Within r2SCAN+rVV10, monoclinic Ir₂O₇V in P2₁/c, no. 14 is found to have a calculated density of 8.38 g/cc, an energy relative to competing phases of 63 meV atom⁻¹, a cohesive energy (E_coh) of 5.42 eV/atom and a D(E_F) of 0.32 per eV per atom.
Within r²SCAN, orthorhombic ordered Zr₀.₅Ti₀.₅O₂ in Cmmm, no. 65 is found to have a calculated density of 4.84 g/cc, an energy relative to competing phases of 79 meV atom⁻¹ and a cohesive energy (E_coh) of 7.08 eV/atom. Experimentally, Zr0.5Ti0.5O2 (orthorhombic, Pbcn) has a density of 5.06 g/cm³.
Within r²SCAN, monoclinic CaSbSi₂ in P2₁, no. 4 is found to have a calculated density of 3.52 g/cc, an energy relative to competing phases of 294 meV atom⁻¹ and a cohesive energy (E_coh) of 3.75 eV/atom.
Within r2SCAN+rVV10, monoclinic Se₅SnZr₂ in Cm, no. 8 is found to have a calculated density of 5.30 g/cc, an energy relative to competing phases of 59 meV atom⁻¹ and a cohesive energy (E_coh) of 4.86 eV/atom.
Within r²SCAN, InMoN2 in C2/m is found to have a calculated density of 6.24 g/cc, an energy relative to competing phases of 145 meV atom⁻¹, a cohesive energy (E_coh) of 4.62 eV/atom and a D(E_F) of 0.20 per eV per atom.
monoclinic CrGe₂V in P2₁/c, no. 14 (spin-restricted) was studied in r²SCAN, where its calculated density equals 7.14 g/cc, its cohesive energy (E_coh) equals 4.05 eV/atom and its D(E_F) equals 0.574 per eV per atom.
Within r2SCAN+U+rVV10, orthorhombic GeMnO₄Zn in Pnma, no. 62 is found to have a calculated density of 5.24 g/cc and an energy relative to competing phases of 32 meV atom⁻¹.
Within r²SCAN, trigonal BiO₆OsTc in P3̄1c, no. 163 is found to have a calculated density of 8.38 g/cc, an energy relative to competing phases of 37 meV atom⁻¹ and a cohesive energy (E_coh) of 5.09 eV/atom.
trigonal NiTe₅Zn₃ in P3, no. 143 was studied in r2SCAN+rVV10, where its calculated density equals 6.19 g/cc, its energy relative to competing phases equals 39 meV atom⁻¹, its cohesive energy (E_coh) equals 2.90 eV/atom and its D(E_F) equals 0.21 per eV per atom.
rhombohedral BaF₆Mn in R3̄m, no. 166 was studied in r2SCAN+U, where its calculated density equals 4.61 g/cc and its energy relative to competing phases equals -200 meV atom⁻¹. In experiments on it, the density is 4.58 g/cm³ (BaGeF6 type, X-ray density).
Ca2La3Fe2Nb2P2N7 in I4/mmm was studied in r²SCAN, where its calculated density equals 5.60 g/cc, its energy relative to competing phases equals 59 meV atom⁻¹, its cohesive energy (E_coh) equals 5.64 eV/atom and its D(E_F) equals 0.05 per eV per atom.
triclinic AlO₅W in P1̄, no. 2 was studied in r2SCAN+rVV10, where its calculated density equals 6.61 g/cc, its energy relative to competing phases equals 86 meV atom⁻¹ and its cohesive energy (E_coh) equals 6.22 eV/atom.
RuSiO5 in P4/nmm was studied in r2SCAN+rVV10, where its calculated density equals 4.47 g/cc, its energy relative to competing phases equals 250 meV atom⁻¹, its cohesive energy (E_coh) equals 5.28 eV/atom and its D(E_F) equals 0.51 per eV per atom.
monoclinic Cl₆I₆K₂Pt₃Ti in C2/m, no. 12 was studied in r²SCAN, where its calculated density equals 4.82 g/cc, its energy relative to competing phases equals 52 meV atom⁻¹ and its cohesive energy (E_coh) equals 3.25 eV/atom.
orthorhombic GeMoO₆Ti in Cmmm, no. 65 was studied in r2SCAN+U, where its calculated density equals 5.53 g/cc and its energy relative to competing phases equals 32 meV atom⁻¹.
orthorhombic B₂CuTa₂ in Cmmm, no. 65 was studied in r²SCAN, where its calculated density equals 13.08 g/cc, its energy relative to competing phases equals 128 meV atom⁻¹, its cohesive energy (E_coh) equals 7.02 eV/atom and its D(E_F) equals 0.26 per eV per atom.